r²SCAN run on K3Mn2P2F [P4/nmm] finished: crystallographic density D_x = 2.85 g cm⁻³, energy relative to competing phases = 24 meV atom⁻¹, cohesive energy of the solid = 3.31 eV per atom
r²SCAN run on Co3V3O8 [R-3m] finished: net spin moment = 0.00 μB/atom
PBE+U run on scheelite-type YCrO4 finished: crystallographic density D_x = 4.72 g cm⁻³
r²SCAN run on Rb2Na3(N3)5 [No. 2] finished: crystallographic density D_x = 2.26 g cm⁻³, cohesive energy of the solid = 3.96 eV per atom
r²SCAN run on K2Hf2As2O [No. 139] finished: atomic volume = 23.3 Å³ per atom
HSE06 run on WSeBr4 [No. 2] finished: calculated lowest direct bandgap = 2.07 eV
HSE06 run on Cs2LiScBr6 [P-3m1] finished: calculated lowest direct bandgap = 4.50 eV
r²SCAN run on Li3BiF6 [P-1] finished: net spin moment = 0.00 μB/atom
r2SCAN+rVV10 run on Pb3WO6 [No. 8] finished: heat of formation = -1.72 eV per atom
HSE06 with spin-orbit coupling run on Cs3Au3Sb2 [No. 64] finished: calculated E_g = 1.67 eV
r2SCAN+rVV10 run on Ti2NbBr6 [No. 2] finished: net spin moment = 0.00 μB/atom
r²SCAN run on Na7CuF9 [No. 160] finished: atomic volume = 12.4 Å³ per atom
PBE0 run on SrPb3F8 [No. 6] finished: calculated E_g = 6.53 eV
HSE06 run on Cs2CuTaSe4 [No. 5] finished: calculated lowest direct bandgap = 2.98 eV, crystallographic density D_x = 4.88 g cm⁻³
r²SCAN run on Sr2CrNbO6 [No. 225] finished: heat of formation = -3.09 eV per atom
r2SCAN+rVV10 run on Li2PbGeS4 [No. 121] finished: net spin moment = 0.00 μB/atom